Compound & Space group & Case & Method & Remark & Result \\
\hline
Ag$_{9}$Cu & Pmmm & - & PET-MAD-S 1.6 (machine-learned potential) & - & lowest Γ-point phonon frequency excluding acoustic modes (imaginary reported as negative) 26.12 1/cm \\
Cs$_{2}$PbHgCl$_{6}$ & Fm$\bar{3}$m & - & PET-MAD-S 1.6+D3(BJ) (machine-learned potential) & - & lowest Γ-point phonon frequency excluding acoustic modes (imaginary reported as negative) -50.22 1/cm \\
RbSeO$_{2}$F & P2$_{1}$/m & - & SevenNet-0 (machine-learned potential) & - & lowest Γ-point phonon frequency excluding acoustic modes (imaginary reported as negative) 33.41 1/cm \\
RbLiZnTe$_{2}$ & I$\bar{4}$m2 & - & DFT-LDA & - & lowest Γ-point phonon frequency excluding acoustic modes (imaginary reported as negative) 69.28 1/cm \\
RbAgHgS2 & I-4m2 & - & DFT (PBEsol) & - & lowest Γ-point phonon frequency excluding acoustic modes (imaginary reported as negative) 23.95 1/cm \\
KTlCa$_{2}$Br$_{6}$ & R3 & - & PET-OMAD-S (machine-learned potential) & - & lowest Γ-point phonon frequency excluding acoustic modes (imaginary reported as negative) 37.92 1/cm \\
tetragonal CaTiO$_{3}$ & - & -1.5% [110] uniaxial strain & DFT (PBEsol) & - & lowest Γ-point phonon frequency excluding acoustic modes (imaginary reported as negative) -99.66 1/cm \\
BaCaPb & P4/nmm & - & DFT (PBEsol) & - & lowest Γ-point phonon frequency excluding acoustic modes (imaginary reported as negative) 45.49 1/cm \\
CrGaF$_{6}$ & R$\bar{3}$ & - & MACE-MPA-0 (machine-learned potential) & - & lowest Γ-point phonon frequency excluding acoustic modes (imaginary reported as negative) 116.9 1/cm \\
TiAu$_{2}$Zn & P4/mmm & lattice fixed to that of TiAu$_{2}$Al & DFT (PBEsol) & - & lowest Γ-point phonon frequency excluding acoustic modes (imaginary reported as negative) 69.08 1/cm \\
ordered Sc$_{2}$Si$_{0.5}$Ge$_{0.5}$S & P2/m & - & MACE-MPA-0 (machine-learned potential) & - & lowest Γ-point phonon frequency excluding acoustic modes (imaginary reported as negative) 99.33 1/cm \\
Zr$_{6}$RuRh & I4/mmm & - & DFT (PBEsol) & - & lowest Γ-point phonon frequency excluding acoustic modes (imaginary reported as negative) 101.6 1/cm \\
PdNiSn & P4/nmm & - & SevenNet-l3i5 (machine-learned potential) & - & lowest Γ-point phonon frequency excluding acoustic modes (imaginary reported as negative) 59.62 1/cm \\
Hf$_{2}$RuGe$_{2}$ & P4/mbm & - & DFT (PBEsol) & - & lowest Γ-point phonon frequency excluding acoustic modes (imaginary reported as negative) -52.76 1/cm \\
Nb$_{4}$Mn$_{4}$Ni$_{4}$Zn$_{3}$Ga & P$\bar{4}$3m & - & r2SCAN meta-GGA & - & lowest Γ-point phonon frequency excluding acoustic modes (imaginary reported as negative) 120.2 1/cm \\
Hf$_{3}$Sn & Pm$\bar{3}$n & - & DFT (PBEsol) & - & lowest Γ-point phonon frequency excluding acoustic modes (imaginary reported as negative) 71.00 1/cm \\
Bi$_{5}$SnS$_{5}$ & C2/m & - & PET-OMat-S (machine-learned potential) & - & lowest Γ-point phonon frequency excluding acoustic modes (imaginary reported as negative) -97.59 1/cm \\
Li2HfF6 & P-31m & - & r2SCAN meta-GGA & - & lowest Γ-point phonon frequency excluding acoustic modes (imaginary reported as negative) 157.3 1/cm; direction-averaged optical dielectric constant 2.228; orientationally averaged refractive index in the long-wavelength limit 1.493; optical anisotropy Δn (n$_{e}$ − n$_{o}$) 0.007 \\
InAl$_{2}$Sb$_{3}$ & Imm2 & strained +0.75% in shear between [010] and [100] & r2SCAN meta-GGA & - & lowest Γ-point phonon frequency excluding acoustic modes (imaginary reported as negative) 52.55 1/cm \\
Ru$_{4}$IrCoSi$_{2}$ & P$\bar{4}$m2 & - & SevenNet-l3i5 (machine-learned potential) & doubtful: it relaxed to a cell whose proportions differ from the given one's by over 8% & lowest Γ-point phonon frequency excluding acoustic modes (imaginary reported as negative) -112.2 1/cm \\
CoRu2Ni3Si6 & P4mm & - & MACE-MPA-0 (machine-learned potential) & - & lowest Γ-point phonon frequency excluding acoustic modes (imaginary reported as negative) 76.42 1/cm \\
Al$_{4}$MnCu & P4/mmm & - & PET-OMat-S (machine-learned potential) & - & lowest Γ-point phonon frequency excluding acoustic modes (imaginary reported as negative) 151.4 1/cm \\
Y2Fe3CoGe4 & C222 & - & MACE-MPA-0 (machine-learned potential) & - & lowest Γ-point phonon frequency excluding acoustic modes (imaginary reported as negative) 50.48 1/cm \\
ordered Hg$_{0.5}$Zn$_{0.5}$S$_{0.5}$Se$_{0.5}$ & R3m & - & PET-MAD-S 1.6+D3(BJ) (machine-learned potential) & - & lowest Γ-point phonon frequency excluding acoustic modes (imaginary reported as negative) 29.24 1/cm \\
MnCo$_{2}$Ni$_{8}$ & C2/m & - & MEAM (force field) & - & lowest Γ-point phonon frequency excluding acoustic modes (imaginary reported as negative) 156.5 1/cm \\
BePb$_{3}$S$_{4}$ & P$\bar{4}$3m & - & DFT (PBEsol) & - & lowest Γ-point phonon frequency excluding acoustic modes (imaginary reported as negative) 16.95 1/cm \\
Sn$_{3}$SeTe$_{2}$ & P$\bar{3}$m1 & lattice fixed to that of Pb$_{3}$SeTe$_{2}$ & DFT (PBEsol) & - & lowest Γ-point phonon frequency excluding acoustic modes (imaginary reported as negative) -49.47 1/cm \\
Cu$_{2}$CdSnSeTe$_{3}$ & Cm & - & MACE-MPA-0 (machine-learned potential) & - & lowest Γ-point phonon frequency excluding acoustic modes (imaginary reported as negative) 44.16 1/cm \\
AuSnSb & F-43m & - & PET-OMAD-S (machine-learned potential) & - & lowest Γ-point phonon frequency excluding acoustic modes (imaginary reported as negative) 91.69 1/cm \\
BaAuP & I-4m2 & - & HSE06 hybrid DFT & - & lowest Γ-point phonon frequency excluding acoustic modes (imaginary reported as negative) 47.05 1/cm \\
Ba4Rh2Au2CN & I4/mmm & - & DFT (PBEsol) & - & lowest Γ-point phonon frequency excluding acoustic modes (imaginary reported as negative) 18.44 1/cm \\
Mg$_{5}$Sc$_{3}$ & I4/mmm & - & MACE-MPA-0 (machine-learned potential) & - & lowest Γ-point phonon frequency excluding acoustic modes (imaginary reported as negative) 114.9 1/cm \\